[r2SCAN+rVV10//rev-vdW-DF2] AlCl adsorbed on Mo(110) (remark: the same calculation in rev-vdW-DF2 missed its lab check on binding energies; some starts fell apart, so it may be short-lived): G_ads (harmonic), 10 Pa, 200 °C = -2.04 eV, G_ads (harmonic), 10 Pa, 300 °C = -1.81 eV, G_ads (harmonic), 10 Pa, 400 °C = -1.58 eV